Calculated properties

| Compound | System | Functional | Remark | Segregation energy from substitutional solution in bulk copper (negative when the solute is bound) [eV] |
|---|---|---|---|---|
| In at the Σ19 (331) symmetric tilt boundary about the [1-10] axis in fcc Cu | substitutional at the most open Cu site, one solute per 1.11 nm² | r²SCAN | this method missed its lab check | -0.42 |